Computed values

| compound | symmetry | method | result |
|---|---|---|---|
| Cu<sub>6</sub>AuSi | P-6m2 | DFT (r2SCAN) | states at the Fermi level 0.29 per eV per atom |
| MgAs<sub>2</sub> | P2<sub>1</sub>/c | r2SCAN+rVV10 shifted to the HSE06 gap | computed onset above band gap 0.14 eV; onset of direct absorption at 10 per μm 2.48 eV; direct absorption at 589 nm 4.5 per μm; efficiency of an ideal solar cell 0.5 μm thick by direct absorption 28.2 % |